Simulation summary

Mn4Te3Se (P-6m2) | r2SCAN shifted to the HSE06 gap | computed onset above band gap: 0.45 eV | onset of direct absorption at 10 per μm: 2.29 eV | direct absorption at 589 nm: 3.0 per μm | efficiency of an ideal solar cell 0.5 μm thick by direct absorption: 17.3 %
Tl2TeAt4 (I4/mmm) | r2SCAN shifted to the HSE06 gap + spin-orbit coupling | computed onset above band gap: 0.24 eV | onset of direct absorption at 10 per μm: 1.80 eV | direct absorption at 589 nm: 32 per μm | efficiency of an ideal solar cell 0.5 μm thick by direct absorption: 27.8 %
KMn₂SnBr₈ (P3̄, No. 147) | r2SCAN+U+rVV10 shifted to the HSE06 gap | computed onset above band gap: 0.90 eV | onset of direct absorption at 10 per μm: 2.00 eV | direct absorption at 589 nm: 9.3 per μm | efficiency of an ideal solar cell 0.5 μm thick by direct absorption: 8.1 %
BaYAgTe₂S (Cmcm, No. 63) | r2SCAN+rVV10 shifted to the HSE06 gap | computed onset above band gap: 0.57 eV | onset of direct absorption at 10 per μm: 3.18 eV | direct absorption at 589 nm: 0.60 per μm | efficiency of an ideal solar cell 0.5 μm thick by direct absorption: 13.2 %